crystal, symmetry, case, theory, remark, substitution energy [eV]
Cs₂GeF₂Cl₄, I4/mmm, "gallium substituting for germanium, 1/4 substitution", hybrid DFT (HSE06), doubtful: it includes the strain energy of another functional's geometry, 1.57
Mg₂TeCl₂, R3̄m, "antimony substituting for tellurium, 1/7 substitution", SevenNet-l3i5+D3(BJ) (machine-learned potential), -, 1.37